## buckled-dimer Si0.5Ge0.5(100)p(2×2) surface without adsorbates, surface Ge atom (bonded to 2 Ge and Si, and to C of the adsorbate; 0.4 Å below the adsorbate-free surface's top heavy atom) beside reacted InMe3 (split into CH3In (on Ge and Si), CH3 (on Ge) and CH3 (on Si)), areal coverage of 0.82 per square nanometer
HSE06 ΔSCF on r2SCAN+rVV10 geometries results
remark: its lab check passed, but had no case like this; one random arrangement of the alloy; a 3p hole stands in for the 3d one; other products may be lower
binding energy E_b of the germanium 3d5/2 level with respect to the vacuum level of the surface without adsorbates (calibrated to one measured line): 34.18 eV
Ge 3d5/2 binding energy shift relative to the substrate peak: 0.25 eV

## adsorbate-free Ge(100) with buckled Ge-Ge dimers in a p(2×2) arrangement, surface Ge atom (bonded to 3 Ge, and to Co of the adsorbate; 0.5 Å below the adsorbate-free surface's top heavy atom) beside intact adsorbed CoCp(CO)2, areal coverage of 0.78 per square nanometer
r2SCAN ΔSCF on r2SCAN+rVV10 geometries results
remark: its lab check passed, but had no case like this; a 3p hole stands in for the 3d one
binding energy E_b of the germanium 3d5/2 level with respect to the vacuum level of the surface without adsorbates (calibrated to one measured line): 33.83 eV
Ge 3d5/2 binding energy shift relative to the substrate peak: 0.03 eV
initial-state contribution to the substrate-referenced germanium 3d5/2 binding-energy shift: 0.10 eV
relaxation contribution to the Ge 3d5/2 chemical shift with respect to the substrate peak: -0.07 eV